Ta3NbCr3 (No. 187) by MS-B86bl (remark: doubtful: it includes the strain energy of another functional's geometry) → energy of mixing from Ta4Cr3 and Nb4Cr3 in the P6/mmm structure -1.309 meV/atom